Computed values

When m-phase ZrO<sub>2</sub> with P21/c symmetry (film constrained in plane to the (001) net of the polar phase, biaxially strained by -2%, in its own energetically favored orientation) is calculated with HSE06 on r2SCAN+rVV10 geometries (remark: not checked against measurements), the highest occupied level relative to that of the polar Pca2_1 film, aligned at the anions is -0.12 eV and the ΔE<sub>CBM</sub> vs polar Pca21 film (anion alignment) is -0.27 eV.